* ferroelectric lithium niobate (R3c), Mn_Nb: DD-RSH-CAM (remark: this method missed its lab check on levels) PL band width W(300 K) for electron capture by the -1 state 0.94 eV
* a shorted capacitor of polar (Pca21) Hf0.5Zr0.5O2 (001) between O-ended IrO2(100) electrodes, 8 cation planes thick, ordered alloy, rutile IrO2 strained to fit the film, abrupt single-domain model, polarization counted from cubic fluorite, with 1/2 N added for each outermost cation at its top interface, polarized toward the top interface: TASK on r²SCAN+rVV10 geometries (remark: the same calculation in HSE06 missed its lab check) Φ_n (P pointing away from the interface) 4.14 eV, φ_Bn at the interface where P points from the film into the electrode 3.25 eV, hole Schottky barrier height with polarization pointing away from the interface 1.15 eV, p-type Schottky barrier with polarisation pointing towards the interface 2.04 eV